Calculated properties

DFT-r2SCAN gives LaTaN3 [P21/c] a net magnetic moment μ of 0.00 μ_B/atom.
the study of adsorption in HSE06 (starting from r²SCAN's structures) predicts that a (511̄) slab of Pd₈SbAs₂ [C2/m, #12] has a HSE06 ΔE_ads(H) of -0.39 eV, a HSE06 ΔE_ads(S) of -1.393 eV and a ΔΔE_ads(H − S) from HSE06 hybrid DFT of 1.00 eV.
RPBE gives the (112) surface of CuAu-ordered InAlAs2 [P-4m2] a RPBE molecular adsorption energy of NH₃ of -1.04 eV.
DFT-r2SCAN predicts that a (110) slab of Ti₂NbAl [Cmcm, #63] (remark: on (110), next to Ti) has a ΔE‡_diss(H₂O*, r²SCAN) of 0.29 eV and a transition-state energy ETS for dissociative adsorption of H₂O (r²SCAN) of -0.749 eV.